formula  symmetry  system  theory  result
CaMgTi4O10  Amm2  -1% uniaxial strain along [001]  r²SCAN  volume 13.8 Å³/atom
CuHgAlSe3  Cm  -  r²SCAN  volume 24.0 Å³/atom
Fe$_{7}$Al  I4/mmm, no. 139  +3.6% biaxial strain in the (001) plane, other dimensions held  LDA  energy relative to the unstrained cell 37.99 meV/atom; mean in-plane stress, positive in tension 14.14 GPa
Nb$_{3}$CuFe$_{2}$  P4/mmm, no. 123  -  PBEsol+DMFT  computed band gap 0.00 eV